At the WC level, Fe3Al2Si [P-3m1, trigonal] shows a density of states within about 0.2 eV of the Fermi energy of 1.015 states/eV per atom and a maximum local spin moment of 0.000 μB.

At the GGA-PBEsol level, UGeS [P4/nmm, tetragonal] shows a density of states within about 0.2 eV of the Fermi energy of 1.609 states/eV per atom, a spin polarization around the Fermi energy of 71.06 %, a GH of 75.86 GPa, a Young's modulus E in the Hill approximation of 185.7 GPa, a c11 of 212.2 GPa and a c12 of 135.1 GPa.